DFT results

At the DFT-r2SCAN level, Cu11Al (space group No. 12) shows a Debye temperature from elastic constants of 378.4 K.
At the DFT-PBEsol level, Zn5CdS6 (space group No. 146) (+4.5% uniaxial strain along [11-20], other dimensions held) shows a conduction-band effective mass of 0.15 mₑ.
According to mTASK, Ag2PbGeO4 (space group No. 23) has a conduction-band effective mass of 0.71 mₑ.
According to DFT (LDA), Sn2VHfS8 (space group No. 156) (+1% biaxial strain in the (0001) plane, other dimensions held) (remark: doubtful: the smearing may have much effect on the result) has a magnetization M of 0.09 μB/atom.
According to DFT-PBEsol, SrSb4 (space group No. 14) has a K_0 of 25 GPa.
According to DFT-HSE06, RhIrTa6 (space group No. 200) has a K_0 of 254 GPa.
According to DFT-r2SCAN, orthorhombic-I HfO2 (space group No. 61) (+2% uniaxial strain along [100], other dimensions held) has a stress along the uniaxial loading direction (positive for tension) of 8.313 GPa.
At the revTPSS level, Ca2SiO4 (space group No. 11) shows a calculated lowest direct band-gap energy E_dir of 4.823 eV.